DFT results

ordered CuTe$_{0.2}$S$_{0.8}$ in I4/mmm by r2SCAN+rVV10 => volume 15.5 Å³/atom